DFT results

Within PET-OMat-S (machine-learned potential), MgZn2S2Se in P3m1 is found to have an energy of formation of -0.97 eV per atom.
Cd2OSe in Fdd2 was studied in DFT (r2SCAN), where its energy of formation equals -0.93 eV per atom.
Y2CN2O2 in P-3m1 ((0001) biaxial strain, ε = +3%) was studied in hybrid DFT (HSE06), where its calculated band gap equals 4.91 eV.
Within DFT (r2SCAN), HfZrPd4 in Cmmm is found to have a volume of 17.0 Å³ per atom.
Within DFT (r2SCAN), NaLi2AcP2 in P-3m1 ((0001) biaxial strain, ε = -1.5%) is found to have an energy relative to the unstrained cell of 3.665 meV/atom and a mean in-plane stress, positive in tension of -1.977 GPa.
Y2ZrN3 in P-3m1 (at p = 8 GPa) was studied in HSE12s, where its density of states within about 0.2 eV of the Fermi level equals 0.159 states/eV per atom.
CuZn2GaS4 in I-4 was studied in hybrid DFT (HSE06), where its energy of formation equals -0.85 eV per atom.
Within DFT (r2SCAN), ZnAu2Al in P4/mmm is found to have a density of 12.76 g/cm³, a mean distance to the nearest neighbour of 2.740 Å, a lattice constant a of 4.428 Å, a lattice constant c of 3.228 Å and a mean distance from the Zn site to its 8 nearest neighbours of 2.740 Å.